Simulation summary

[DFT-r2SCAN] sphalerite (ZnS), Au-for-Zn substitution, charge state -1: average partial charge from Bader analysis of 4 sulfur atoms 2.5 Å away from the defect center = -0.85 e, average partial charge from Bader analysis of 11 zinc atoms 3.8 Å away from the defect center = 0.94 e
[r2SCAN on r2SCAN+rVV10 geometries] hydroxylated anatase TiO2(001) surface (4.7 terminal OH/nm²), S atom (in CH3O3S; bonded to 3 O and C) of reacted MeSO3H (split into CH3O3S (on Ti) and H (on O)), adsorbed at an areal density of 0.78/nm² (remark: the real surface's full reconstruction is left out; other products may be lower): Bader charge on S in the ground state = 3.24 e, S Bader charge (core-hole state, incl. hole charge) = 2.40 e, gain in QTAIM electron population of the adsorbate due to the core hole (exaggerates the charge transfer) = 0.19
[DFT-r2SCAN] c-BN, S-for-N substitution paired with a Mg-for-B substitution, charge 0, atom: S with 3 B at 1.78 Å and 1 Mg at 2.16 Å, part of the defect: ground-state Bader charge of S = -1.38 e
[DFT-r2SCAN] TaC (Fm-3m, No. 225), S_i migration, at the rate-limiting saddle point for three-dimensional migration, S adjacent to 4 C and 3 Ta, while at equilibrium S replaces one C and pushes it off its site: QTAIM atomic charge q(S) = -0.52 e, volume of the S atom's Bader basin = 11.0 Å³
[r2SCAN on r2SCAN+rVV10 geometries] pristine Al(111), S atom (in F3S, which has no bond to the surface; bonded to 3 F) of reacted SF6 (split into F3S (with no bond to the surface) and 3 × F (on Al)), adsorbed at an areal density of 0.91/nm² (remark: other products may be lower): Bader charge on S in the ground state = 1.97 e
[DFT-r2SCAN] diamond-cubic Ge (Fd-3m, No. 227), substitutional S paired with substitutional Bi, at the measured lattice, charge -1, atom: S with 3 Ge at 2.27 to 2.84 Å, part of the defect: ground-state Bader charge of S = -0.85 e
[DFT-r2SCAN] 2H-MoS2 (P63/mmc), Nb on Mo's site, 2H polytype, at the measured lattice, charge -1, atom: S with 2 Mo at 2.41 Å and 1 Nb at 2.44 Å, 2.4 Å from the defect: ground-state Bader charge of S = -0.71 e, Δq_Bader(S) relative to the pristine bulk = -0.09 e